We ran r2SCAN+rVV10 on Sr₄P₂Se (space group Fd3̄m) and found that its principal EFG component Vzz at the Se site is 0.00 ×10²¹ V/m².

When K₄Ge(P₂S₆)₂ (space group C2/c) is calculated with r2SCAN+rVV10, the average QTAIM atomic volume of K is 21.9 Å^3, the average QTAIM atomic volume of Ge is 12.6 Å^3, the average QTAIM atomic volume of P is 10.9 Å^3 and the average QTAIM atomic volume of S is 32.3 Å^3.

When scandium platinum gallium germanide (Sc₂Pt₂GaGe₃) (space group Cm) is calculated with r²SCAN, the principal EFG component Vzz at the Ga site is 6.09 ×10²¹ V/m², the EFG asymmetry parameter η at the Ga site is 0.10, the Ga quadrupolar coupling magnitude is 25.2 MHz and the max. NQR freq. (Ga) is 12.6 MHz.

We ran r2SCAN+rVV10 on C14H20N6NiS4 (space group P-1) and found that its B0 is 13 GPa.

When potassium mercury neptunium chloride (K₂HgNpCl₆) (space group R3) is calculated with r2SCAN+rVV10, the net spin moment is 0.3 μ_B/atom.

We ran r²SCAN on intermetallic Ti₃Zn₂Al (space group P4/mmm) and found that its formation energy is -0.3 eV per atom.

When rubidium barium gallium telluride (RbBaGaTe₃) (space group Cmcm) is calculated with r2SCAN+rVV10, the minimum Ga–Te interatomic distance is 2.58 Å, the minimum Ba–Te interatomic distance is 3.43 Å and the minimum Rb–Te interatomic distance is 3.66 Å.

We ran r²SCAN on intermetallic HfTi₄In (space group Cmmm) and found that its nearest-neighbour Ti–Ti distance is 2.81 Å, its minimum Hf–Ti interatomic distance is 2.97 Å and its minimum Ti–In interatomic distance is 3.02 Å.